Calculated properties

| compound | system | method | remark | segregation energy from a substitutional site in bulk NiAl (negative if bound) [eV] |
|---|---|---|---|---|
| Ti_Ni at the Σ5 (310)[001] STGB of CsCl-type NiAl | substituting for Ni 2.0 Å from the boundary plane, one solute atom per 0.78 nm² | r2SCAN | not checked against measurements | -0.64 |